First-principles data

compound  system  method  remark  electron affinity (EA) [eV]
BiSbSe₃  isolated sheet, biaxially strained in plane by +2.25%  DFT-PBEsol  -  5.39
gallium(II) sulfide  isolated sheet  PBE0@PBE  -  3.12
tin monoselenide  isolated sheet, biaxially strained in plane by -2%  DFT-PBE  -  3.41
Sn3ZnO4  sheet, +3% biaxial strain in its plane  DFT-PBE  doubtful  2.46
MoSSe  isolated sheet  DFT-r2SCAN  -  4.17
Mo2SeS3  sheet, +1.6% uniaxial strain along a shortest lattice vector  DFT-PBE  -  4.00
GeBiSbTe4  sheet  DFT-PBE  doubtful  4.63
SnGeS₂  isolated sheet  rev-vdW-DF2  -  4.01